tetragonal Zn2HgMgSe4 [I-42m, tetragonal] | r²SCAN+rVV10 | lattice thermal conductivity along the a axis at room temperature from the Boltzmann transport equation with r2SCAN 2.63 W m-1 K-1 | κ_lat,b (300 K, BTE, r2SCAN) 2.63 W m-1 K-1 | c-axis lattice thermal conductivity at room temperature from the Boltzmann transport equation with r2SCAN 2.04 W m-1 K-1 | Λ at κ_cum/κL = 0.5 (r2SCAN phonon BTE, 300 K) 19.6 nm | isotope-pure κph at room temperature, averaged over directions (BTE, r2SCAN) 2.48 W m-1 K-1 | four-phonon (4ph) share of scattering among the phonons responsible for heat transport at room temperature from the Peierls–Boltzmann equation in r2SCAN 25.3 %